Crystal, Case, Functional, Remark, Momentum-transport cross section for collisions at 100 eV [Å²], Momentum-transport cross section for collisions at 300 eV [Å²], Momentum-transport cross section for collisions at 1000 eV [Å²], Momentum-transport cross section for collisions at 3000 eV [Å²]
isolated neutral Ga–Ge diatomic system, "lowest electronic state found, classical scattering by the repulsive part of the potential, by centre-of-mass energy", scalar-relativistic ωB97M-V, not checked against measurements, 3.68, 2.34, 1.30, 0.662
isolated neutral Si–Hg diatomic system, "lowest electronic state found, classical scattering by the repulsive part of the potential, by centre-of-mass energy", scalar-relativistic PBE0, not checked against measurements, 4.11, 2.57, 1.35, 0.679
isolated neutral N–Hf diatomic system, "lowest electronic state found, classical scattering by the repulsive part of the potential, by centre-of-mass energy", scalar-relativistic PBE0, not checked against measurements, 2.62, 1.64, 0.841, 0.402
isolated neutral C–Br diatomic system, "lowest electronic state found, classical scattering by the repulsive part of the potential, by centre-of-mass energy", scalar-relativistic r²SCAN, not checked against measurements, 2.46, 1.37, 0.612, 0.258